First-principles data

Within DFT (LDA), TaTiCo4Al10 in C2/m (remark: doubtful: it includes the strain energy of another functional's geometry) is found to have an excess enthalpy over a mechanical mixture of P2/m TiCo2Al5 and P2/m TaCo2Al5 of 0.534 meV atom⁻¹.